DFT results

MoP2O7 (#205) / r2SCAN+U / m*_DOS (electrons) 5.1 m₀ / effective density of states in the conduction band at room temperature 2.9e+20 per cm³ / gap to the next-higher conduction band in the same spin channel 0.00 eV / energy separation to the opposite-spin conduction band minimum 1.16 eV / hole effective mass mp* 12 m₀ / valence-band density-of-states effective mass 15 m₀